r2SCAN+U run on K4NaGaV4O14 (P-4) finished: density = 2.72 g/cm³, energy above competing phases = -4 meV/atom
r2SCAN+rVV10 run on orthorhombic InSeO3Cl (Pnma) finished: change of the mean refractive index with pressure = 22.28 10⁻³ per GPa, largest stress-optic coefficient = 16.67 per TPa, largest acousto-optic figure of merit for longitudinal sound = 26.47 10⁻¹⁵ s³/kg, largest Brillouin figure n⁷p²/ρv = 399 10⁻⁹ m² s/kg
r2SCAN+U run on WO3 (Cc) finished: calculated band gap = 3.36 eV [expt.: WO3 (monoclinic): band gap 2.6 eV (approximate value)]
r2SCAN+rVV10 run on Sr3Bi2O (Cmcm) finished: formation energy = -1.67 eV/atom
r2SCAN meta-GGA run on monoclinic Ag2PdO3 (silver palladium oxide) (C2/m), (201)-oriented surface finished: surface energy = 0.80 J/m2
r2SCAN meta-GGA run on tetragonal LiAg4 intermetallic (I4/m) finished: bulk modulus = 82 GPa
strained cells' stresses (r2SCAN+rVV10) run on tetragonal Ga2SbP (I-42d), temperature: 600, bands: hse06, carriers: electrons, doping: 19 finished: longitudinal modulus, as AMSET was given it = 131 GPa
r2SCAN meta-GGA run on monoclinic PdPtP4 (palladium platinum phosphide) (P21/c), (010)-oriented surface finished: surface energy = 1.37 J/m2
r2SCAN meta-GGA run on NaLi5Zn3Se3S3 (P31m) finished: static dielectric constant = 10.8
r2SCAN+rVV10 run on rhombohedral Hf4AsN4Cl2 (R-3m) finished: formation energy = -1.91 eV/atom
r2SCAN with the gap of HSE06, with independent particles run on HfTiO4 (C2/c) finished: highest principal long-wave refractive index = 2.31, energy of the single oscillator that stands for its dispersion = 8.4 eV
HSE06 hybrid DFT run on Li2ScMgSnSb (R3m) finished: calculated least direct gap = 1.37 eV, calculated band gap with spin-orbit coupling = 1.26 eV, density = 3.61 g/cm³, energy above competing phases = 108 meV/atom
r2SCAN meta-GGA run on rock-salt RaSe finished: magnetic moment = 0.00 μB/atom
r2SCAN meta-GGA run on Mo2Si (I4/mcm) finished: bulk modulus = 260 GPa
r2SCAN+rVV10 run on monoclinic SbAsTe3(401) surface (C2/m) finished: surface energy = 0.23 J/m2
r2SCAN meta-GGA run on orthorhombic Bi3IrO7 (bismuth iridium oxide) (Cmcm) finished: width of the hyperbolic range of photon energy = 0.00 eV, chroma C* = 12, lightness L* = 48, redness a* = -4, yellowness b* = -12, least plasma energy over polarisations = 2.03 eV